TaCuRb2Se4 [Fddd], (010) facet, t_film = 17.3 Å by PET-OMat-S+D3(BJ) (machine-learned potential) => surface energy 0.37 J/m2
Sc5RhAu4 [P4/mmm], (110) surface, 9.4 Å film by r2SCAN+SOC (remark: doubtful: it includes the strain energy of another functional's geometry) => surface energy 1.22 J/m2